Calculated properties

r²SCAN on r²SCAN+rVV10 geometries run on bare Rh(111), Mo atom (bonded to 2 O and 2 Cl, and to Rh of the surface) of intact adsorbed MoO2Cl2, coverage 1.01 per nm² (remark: at best metastable, as a reacted form is lower) finished: Q_Bader of Mo (ground state) = 2.08 e, q_Bader(Mo) with the core hole (hole charge included) = 1.63 e, Bader electrons gained by the adsorbate upon core-hole creation (overestimates the charge transfer) = 1.14
r²SCAN on r²SCAN+rVV10 geometries run on adsorbate-free Cu(111), Mo atom (bonded to 6 F) of intact adsorbed MoF6, areal coverage of 1.14 per square nanometer finished: Q_Bader of Mo (ground state) = 2.82 e, q_Bader(Mo) with the core hole (hole charge included) = 2.43 e, ground-state local spin moment of Mo = -0.93 Bohr magnetons, Mo local magnetic moment (spin part, with core hole) = -2.04 Bohr magnetons, Bader electrons gained by the adsorbate upon core-hole creation (overestimates the charge transfer) = 1.30
r²SCAN on r²SCAN+rVV10 geometries run on adsorbate-free Mo(110), surface Mo atom (bonded to H and 10 Mo, and to C and Pt of the adsorbate; 0.1 Å above the adsorbate-free surface's top heavy atom) beside intact adsorbed Pt(MeCp)Me3, areal coverage of 0.89 per square nanometer (remark: partly dissociated, with a bond stretched by over 18%) finished: Q_Bader of Mo (ground state) = 0.25 e, q_Bader(Mo) with the core hole (hole charge included) = -0.20 e
DFT (r2SCAN) run on an extra Mo atom in amorphous AlN, charge +4, mean over cells' lowest sites (remark: a learned potential made the glass) finished: net Bader charge of Mo = 1.68 e, total spin magnetic moment = 0.7 Bohr magnetons
DFT (r2SCAN) run on amorphous WN with one W atom replaced by Mo, averaged over sites (remark: a learned potential made the glass) finished: net Bader charge of Mo = 1.31 e, Mo Bader volume = 12.9 Å^3, magnetic moment of Mo = 0.0 Bohr magnetons, nearest-neighbour distance from Mo = 2.04 Å
DFT (r2SCAN) run on WC (P-6m2), Mo migration by the interstitial mechanism finished: q_Bader(Mo) at the transition state = 0.24 e, magnetic moment of Mo at the transition state = 0.0 Bohr magnetons, transition-state relaxation volume = 23.9 Å^3, nearest molybdenum-carbon distance at the transition state = 1.90 Å, nearest molybdenum-tungsten distance at the transition state = 2.35 Å
DFT (r2SCAN) run on Mo interstitial in a-W2C, relaxation started from the biggest holes in the network, averaged over sites (remark: a learned potential made the glass) finished: QB(Mo) at the TS of the lowest-Ea hop = 0.60 e, QTAIM atomic volume of Mo at the saddle point of the hop with the smallest migration barrier = 13.6 Å^3, magnetic moment of Mo at the easiest hop's saddle = 0.0 Bohr magnetons, distance from Mo to its nearest atom at the easiest hop's saddle = 2.08 Å
r²SCAN on r²SCAN+rVV10 geometries run on α-cristobalite SiO2(101) surface with 4.9 single silanol groups per nm², Mo atom (bonded to O and 4 Cl, and to O of the surface) of intact adsorbed MoOCl4, areal coverage of 0.61 per square nanometer finished: Q_Bader of Mo (ground state) = 2.41 e
r²SCAN on r²SCAN+rVV10 geometries run on GaAs(110), with one OH on each top Ga and one H on each top As, Mo atom (in ClMoO2; bonded to 2 O and Cl, and to O of the surface) of the adsorbed product of the step O-H* + MoO2Cl2 → O-MoO2Cl* + HCl, coverage 0.74 per nm² (remark: the surface is metastable, as it has a lower form; the product may have lower forms; less sure, as electrons probably drifted into a level that the hole pulls down) finished: q_Bader(Mo) with the core hole (hole charge included) = 2.22 e, Bader electrons gained by the adsorbate upon core-hole creation (overestimates the charge transfer) = 0.63
r²SCAN+rVV10 run on one Mo atom on free-standing monolayer 1H-MoSe2 with a vacancy of one Mo and all its six Se neighbours, where it lands finished: net Bader charge of Mo = 0.70 e, Hirshfeld spin moment of Mo = 0.00 Bohr magnetons, total spin magnetic moment = 0 Bohr magnetons, minimum Mo–Se separation = 2.56 Å, closest Mo-Mo contact = 2.94 Å
DFT (r2SCAN) run on RuTi (Pm-3m), Mo incorporated on the Ti sublattice (MoTi) finished: Mo Bader charge = 0.57 e, local magnetic moment on Mo = 0.0 Bohr magnetons, relaxation volume = 0.3 Å^3, nearest Mo–Ru separation = 2.66 Å, nearest Mo–Ti separation = 3.07 Å
r²SCAN on r²SCAN+rVV10 geometries run on adsorbate-free W(110), Mo atom (bonded to 6 F) of intact adsorbed MoF6, areal coverage of 0.88 per square nanometer (remark: partly dissociated, with a bond stretched by over 18%; at best metastable, as a reacted form is lower) finished: Q_Bader of Mo (ground state) = 2.20 e, q_Bader(Mo) with the core hole (hole charge included) = 1.89 e, ground-state local spin moment of Mo = 1.02 Bohr magnetons, Mo local magnetic moment (spin part, with core hole) = 1.64 Bohr magnetons, Bader electrons gained by the adsorbate upon core-hole creation (overestimates the charge transfer) = 1.12
DFT (r2SCAN) run on ruthenium monoaluminide (Pm-3m), Mo_Al at the (112) APB, shift vector 1/2[11-1], laterally offset from the ideal fault structure finished: molybdenum Bader net charge at the nearest site to the fault plane = 0.29 e, nearest-neighbour distance of Mo at the site closest to the fault plane = 2.532 Å, Bader charge of Mo far from the fault = 0.90 e, Mo nearest-neighbour distance far from the fault plane = 2.587 Å, defect relaxation volume away from the fault, in the bulk-like region = 3.2 Å^3
r²SCAN+rVV10 run on single Mo atom on freestanding pristine monolayer PtS2 in the 1T phase, in its adsorbed configuration finished: net Bader charge of Mo = 1.07 e, Hirshfeld spin moment of Mo = 0.91 Bohr magnetons, total spin magnetic moment = 2 Bohr magnetons, minimum Mo–S separation = 2.25 Å, minimum Mo–Pt separation = 2.83 Å
DFT (r2SCAN) run on tantalum(IV) carbide (Fm-3m), Mo incorporated on the Ta sublattice (MoTa) finished: Mo Bader charge = 1.37 e, local magnetic moment on Mo = 0.0 Bohr magnetons, relaxation volume = -1.2 Å^3, nearest Mo–C separation = 2.23 Å
DFT (r2SCAN) run on Ta2C (P-3m1), Mo on Ta's site finished: Mo Bader charge = 0.47 e, local magnetic moment on Mo = 0.0 Bohr magnetons, relaxation volume = -1.9 Å^3, nearest Mo–C separation = 2.16 Å
DFT (r2SCAN) run on 2H-MoS2 (P63/mmc), P on S's site next to a vacancy of S, 2H polytype, at the measured lattice, charge -1 finished: net Bader charge of one molybdenum atom located 3.7 Å from the centre of the defect = 1.15 e, S Bader charge averaged over 2 atoms located 4.1 Å from the center of the defect = -0.66 e, S Bader charge averaged over 2 atoms located 4.2 Å from the center of the defect = -0.64 e, net Bader charge of one sulfur atom located 4.6 Å from the centre of the defect = -0.66 e, net Bader charge of one sulfur atom located 4.8 Å from the centre of the defect = -0.64 e, net Bader charge of one sulfur atom located 5.3 Å from the centre of the defect = -0.65 e
r²SCAN on r²SCAN+rVV10 geometries run on monoclinic HfO2(-111) fluorinated to 18.3 F atoms/nm², Mo atom (bonded to 6 C) of intact adsorbed Mo(CO)6, areal coverage of 0.76 per square nanometer (remark: the surface is metastable, as it has a lower form; a bond of the surface opens) finished: Q_Bader of Mo (ground state) = 1.41 e, q_Bader(Mo) with the core hole (hole charge included) = 1.12 e, Bader electrons gained by the adsorbate upon core-hole creation (overestimates the charge transfer) = 0.05
DFT (r2SCAN) run on interstitial Mo in amorphous SiBCN containing 8% H, in charge state 0, mean value across supercells (remark: the glass is a bond-switching model; an electronic state is unsure) finished: Bader charge of Mo at the transition state of migration = 1.27 e, transition-state total magnetic moment for migration = 0.7 Bohr magnetons, Mo nearest-neighbor distance at the top of the migration barrier = 1.84 Å, strain energy of the glass at the transition state of migration = 7.09 eV
r²SCAN (VASP) run on elemental ruthenium (Fm-3m), substitutional Mo on the Ru site at the (111) intrinsic stacking fault finished: molybdenum Bader net charge at the nearest site to the fault plane = 0.9 e, minimum Mo–Ru separation for the site nearest the fault plane = 2.622 Å, distance of the Mo atom from its nominal position when occupying the site nearest the fault plane = 0.00 Å, Bader charge of Mo far from the fault = 0.8 e, shortest nearest-neighbour distance d(Mo–Ru) at a site remote from the fault = 2.688 Å, off-center displacement of Mo far from the fault = 0.00 Å
DFT (r2SCAN) run on Mo(110)/a-Al2O3/Mo(110) stack with 6.2 extra O atoms per nm², Mo atom (bonded to 13 Mo at 2.54 to 3.31 Å; 2.3 Å into the electrode from the electrode's outer plane) in a stack (remark: one small model of the interface; the stack has a lower, rebuilt form) finished: topological (Bader) charge of Mo in the ground state = 0.00 e
r²SCAN on r²SCAN+rVV10 geometries run on amorphous InGaZnO4 with 6.9 OH per nm², Mo atom (in HMoO3; bonded to 3 O, and to O of the surface) of the adsorbed product of the step O-MoO2Cl* + H2O → O-MoO2(OH)* + HCl (earlier: MoO2Cl2 binds at O-H and loses Cl as HCl), coverage 0.86 per nm² (remark: one small patch, and a learned potential made the glass; the surface is metastable, as it has a lower form; the product may have lower forms; less sure, as electrons probably drifted into a level that the hole pulls down) finished: q_Bader(Mo) with the core hole (hole charge included) = 2.36 e, Bader electrons gained by the adsorbate upon core-hole creation (overestimates the charge transfer) = 0.61
r²SCAN+rVV10 run on one Mo atom on free-standing pristine monolayer 1H-MoS2, at 6% biaxial tension, where it lands finished: net Bader charge of Mo = 0.95 e, minimum Mo–S separation = 2.42 Å, closest Mo-Mo contact = 2.81 Å
r²SCAN on r²SCAN+rVV10 geometries run on (2×1)-reconstructed Si(100) surface with one Si–OH and one Si–H per dimer, all Si–OH on the same side of the row, Mo atom (in ClMoO2; bonded to 2 O and Cl, and to O of the surface) of the adsorbed product of the step O-H* + MoO2Cl2 → O-MoO2Cl* + HCl, areal coverage of 0.85 per square nanometer (remark: the product may have lower forms; less sure, as electrons probably drifted into a level that the hole pulls down) finished: q_Bader(Mo) with the core hole (hole charge included) = 2.21 e, Bader electrons gained by the adsorbate upon core-hole creation (overestimates the charge transfer) = 0.73
DFT (r2SCAN) run on added molybdenum atom in amorphous silicon oxycarbide with 9% C and no H, in the +3 charge state, mean over the most stable site of each cell (remark: the glass is a bond-switching model) finished: net Bader charge of Mo = 1.98 e, total spin magnetic moment = 3 Bohr magnetons